Computed values

r2SCAN solubility by mass action in a pair-diffusion simulation run on Si:P (20 nm, 4×10²⁰ cm⁻³) on Si:B (1×10¹⁸ cm⁻³) annealed for 0.0015 s at 1250 °C finished: active dopant at the surface = 30.5 10¹⁹ cm⁻³